When a Cl(O) center in kyawthuite (BiSbO4) (C2/c) (site 8f at 0.19 0.46 0.68, in the growth that favours it most) is calculated with r2SCAN with HSE06 band edges, the formation energy with Fermi level at valence band top (charge +1) is -0.35 eV and the formation energy with Fermi level at valence band top (charge -1) is 7.54 eV.

We ran r2SCAN on the (001) Ru3Zr2Sc surface (P4/mmm) (terminated by Sc over Ru) and found that its work function is 2.98 eV.